Simulation summary

1. CdIn4Sb4S (R3m), (11-20) surface: r²SCAN VBM depth below vacuum 4.91 eV
2. HfSe5 (Cmcm), (010) surface: r2SCAN+rVV10 VBM depth below vacuum 5.27 eV
3. C$_{18}$S$_2$F$_{10}$ (P-1, No. 2), (001) surface plane: r2SCAN+D4 VBM depth below vacuum 6.03 eV
4. BeSiAsP (Cc, No. 9), (010) surface plane: r²SCAN VBM depth below vacuum 5.61 eV
5. GdCuO$_2$ (R-3m, No. 166), (01-12) surface plane: r²SCAN VBM depth below vacuum 4.57 eV
6. EuSnI4 (P2/m), (100) surface: r²SCAN VBM depth below vacuum 4.28 eV
7. ordered AuI$_{1.5}$Br$_{0.5}$ (P-1, No. 2), (011) surface plane: r2SCAN+rVV10 VBM depth below vacuum 6.11 eV
8. Sm3GaO6 (Cmc21), (110) surface: r²SCAN (remark: 4f levels left out) VBM depth below vacuum 5.33 eV
9. ordered CdSe$_{0.25}$S$_{0.75}$ (Pmn2$_1$, No. 31), (010) surface plane: r2SCAN+rVV10 VBM depth below vacuum 6.09 eV
10. Na4Mg(SCN)6 (P-31c), (10-10) surface: r²SCAN VBM depth below vacuum 6.51 eV
11. Ba$_2$SnS$_4$ (P2$_1$/c, No. 14), (110) surface plane: r²SCAN VBM depth below vacuum 4.68 eV
12. Li2CdGeO4 (Pmn21), (010) surface: r²SCAN VBM depth below vacuum 6.43 eV